Calculated properties

[HSE06] NiAs-type NbS [P63/mmc], (10-10) surface plane, 14.1 Å thick: calculated band gap = 0.00 eV